First-principles data

VAu3 (space group Pm-3m)
functional: LDA
density of states within about 0.2 eV of the Fermi energy: 0.940 states/eV per atom
average vF: 2.791 10⁵ m/s
spin polarization P close to the Fermi level: 39.64 %
elastic modulus C11: 194.8 GPa
elastic modulus C12: 171.8 GPa
elastic modulus C44: 43.35 GPa

Ba3Ga4Ge2 (space group C2/m), -1.5% biaxial strain in the (001) plane
functional: r²SCAN
density of states within about 0.2 eV of the Fermi energy: 0.395 states/eV per atom
energy relative to the unstrained structure: 4.572 meV per atom
mean in-plane stress (negative in compression): -1.674 GPa

In₃NiAg₄ (space group P2/m, monoclinic)
functional: GGA-PBEsol
average nearest-neighbor distance at the 12-coordinate Ni site: 2.873 Å

Ti₃ZnLi₂O₈ (space group P2₁3, cubic), biaxially strained by -0.8% in the (001) plane
functional: r²SCAN
mass density: 4.038 g cm⁻³
mean nearest-neighbour (NN) spacing: 1.914 Å
shortest bond length from Ti to its first coordination sphere: 1.855 Å
longest Ti bond length in the first coordination shell: 2.081 Å
strain perpendicular to the (001) plane: 0.856 %
measured: unstrained Ti3ZnLi2O8 (ordered spinel, P4332): density 3.97 g/cm³ (X-ray density)

AuCsSe₂ (space group P4/mbm, tetragonal), external pressure of 1 GPa
functional: HSE12
calculated band gap Eg: 2.05 eV

TaKO₃ (space group Pm3̄m, cubic), +1% biaxial (110) strain at constant perpendicular cell length
functional: GGA-PBEsol
remark: doubtful
mh* (harmonic average over directions): 1.476 mₑ

PdLaAs (space group P6̄m2, hexagonal)
functional: AM05
density of states within about 0.2 eV of the Fermi energy: 0.291 states/eV per atom
average vF: 3.385 10⁵ m/s

T′-CuLa₂O₄, applied [100]–[001] shear of +1.2%
functional: r²SCAN
mean nearest-neighbour (NN) spacing: 2.208 Å
shortest bond length from O to its first coordination sphere: 1.996 Å
longest O bond length in the first coordination shell: 2.374 Å

PdIn (space group Pm-3m), +1.5% biaxial strain in the (111) plane
functional: vdW-DF-cx
density of states within about 0.2 eV of the Fermi energy: 0.371 states/eV per atom
average vF: 9.551 10⁵ m/s
mean in-plane stress (negative in compression): 2.816 GPa

ZnCoSr₃O₆ (space group R3̄c, rhombohedral), ferromagnetic (0001) planes stacked antiferromagnetically
functional: r²SCAN
net magnetization: 0.00 μ_B/atom

AuCa₂P (space group R3m, rhombohedral)
functional: PET-OMat-S (machine-learned potential)
formation energy from the elements: -0.91 eV/atom

elpasolite SmNaCs₂Cl₆
functional: PET-OMat-S (machine-learned potential)
volume per atom: 33.4 Å^3/atom

TlAsP2S6 (space group P21)
functional: PET-MAD-S 1.6 (machine-learned potential)
K0: 13 GPa

Pt₃Pd₃V₂ (space group Fmmm, orthorhombic)
functional: optB88-vdW
remark: doubtful: it includes the strain energy of another functional's geometry
formation energy from the elements: -0.35 eV/atom

PbNi₃ (space group Pm3̄m, cubic)
functional: GGA-PBEsol
density of states within about 0.2 eV of the Fermi energy: 0.712 states/eV per atom
average vF: 1.366 10⁵ m/s

Zr₂Hf₂Se₇Te (space group Cm, monoclinic), -1% strain applied along the [001] axis
functional: r2SCAN+D3(BJ)
remark: doubtful: the gap is so narrow that the bands may be crossed or inverted
calculated band gap Eg: 0.07 eV

InNiLa₂Mg (space group P4/mmm, tetragonal)
functional: PBEsol+DMFT
largest local d moment surviving at long times in the paramagnet: 0.030 μ_B
maximum short-time (τ = 0) d-shell moment: 0.948 μ_B
ratio of the quasiparticle effective mass to the band mass: 1.018

YHCl2 (space group P63/mmc), +1% uniaxial strain along [1-100], other dimensions held
functional: r2SCAN+D3(BJ)
conduction-band effective mass: 1.71 mₑ

Zr₃NO (space group R3̄, rhombohedral)
functional: MACE-MPA-0 (machine-learned potential)
remark: without LO-TO splitting
ω_max(Γ): 495 cm-1

Mg2Al2Se5 (space group P-3m1), +1.5% shear strain between [1-100] and [0001]
functional: rev-vdW-DF2
mh* (harmonic average over directions): 0.601 mₑ
energy relative to the unstrained structure: 0.208 meV per atom
shearing stress (τ): 0.187 GPa

Ga₃Rh₄Zr (space group R3̄m, rhombohedral), biaxially strained by +2% in the (0001) plane
functional: PET-MAD-S 1.6 (machine-learned potential)
volume per atom: 15.0 Å^3/atom

W₅Nb₄ (space group I4/mmm, tetragonal)
functional: r²SCAN
volume per atom: 16.7 Å^3/atom

Ni₂Pd₃PtFe₂ (space group Pmmm, orthorhombic)
functional: GGA-PBEsol
volume per atom: 13.0 Å^3/atom

CrLiCs₂H₆ (space group P3̄m1, trigonal), ferromagnetic (0001) planes stacked antiferromagnetically
functional: HSE
largest single-site spin moment (m_max): 2.125 μ_B